| Formula | System | Functional | Remark | Result |
|---|---|---|---|---|
| a-InGaZnO₄ (cooling rate 270 K/ps) | O atom (bonded to 2 In and 2 Zn at 1.90 to 2.28 Å) (the higher in coupling of 2 such), undefected host, quenched structure no. 6 | LAK on r2SCAN geometries | such values missed their lab check; a learned potential made the glass | quadrupole coupling C_Q of ¹⁷O 1.29 MHz |
| amorphous In2O3 | O atom (bonded to 4 In; 3.42 Å from the defect) at an O vacancy holding one H (charge -1; as H on metal; the missing O was bonded to 3 In; nearest metals In at 1.8 Å, In at 1.9 Å, In at 2.2 Å, In at 3.5 Å and In at 3.5 Å) | LAK on r2SCAN geometries | such values missed their lab check; a learned potential made the glass; it may ionize in a larger cell; metals trap two of the electrons, and in HSE06 such forms are almost never as stable as charge +1 | quadrupole coupling C_Q of ¹⁷O 1.38 MHz |
| amorphous In-Ga-Zn oxide (In:Ga:Zn = 1:1:2) | O atom (bonded to 1 In and 2 Ga at 1.82 to 2.27 Å), defect-free, quenched sample 5 | r2SCAN meta-GGA | such values missed their lab check; a learned potential made the glass | quadrupole coupling C_Q of ¹⁷O 4.01 MHz; field-gradient asymmetry η 0.39 |
| amorphous In-Ga-Zn oxide (In:Ga:Zn = 2:2:1) | O atom (bonded to 2 Ga and 2 Zn; 3.25 Å from the defect) at interstitial H (charge +1; as a hydroxyl; nearest metals Ga at 2.4 Å, Zn at 2.6 Å, In at 2.7 Å, Ga at 2.8 Å and In at 2.9 Å) | LAK on r2SCAN geometries | such values missed their lab check; a learned potential made the glass | quadrupole coupling C_Q of ¹⁷O -2.52 MHz |
| amorphous 3:1:2 indium-gallium-zinc oxide | O atom (bonded to 2 In and 2 Ga; 2.99 Å from the defect) at interstitial H (charge -1; as H on metal; nearest metals Zn at 1.6 Å, In at 2.1 Å, Zn at 2.6 Å, Zn at 2.7 Å and Zn at 3.1 Å) | r2SCAN meta-GGA | such values missed their lab check; a learned potential made the glass; usually not the lowest form at this charge | quadrupole coupling C_Q of ¹⁷O 3.09 MHz; field-gradient asymmetry η 0.37 |